Simulation summary

Formula & Symmetry & Method & Lattice thermal conductivity (κ_xx + κ_yy + κ_zz)/3 at 300 K [W/(m·K)] & Phonon thermal conductivity perpendicular to the c-axis at 300 K [W/(m·K)] & κ_L along the c axis at 300 K [W/(m·K)] & Mean phonon thermal conductivity κ_ph at 300 K, excluding phonon-isotope scattering [W/(m·K)] \\
\hline
ordered ZnS0.5Te0.5 & P-4m2 & PET-MAD-S 1.6 (machine-learned potential) & 14.86 & 15.72 & 13.15 & 15.72 \\